Simulation summary

LDA predicts that hexagonal yttrium zinc gallium germanide Y3ZnGa3Ge2 (P-62m) (remark: doubtful: it includes the strain energy of another functional's geometry) has an E_form of -0.7 eV per atom.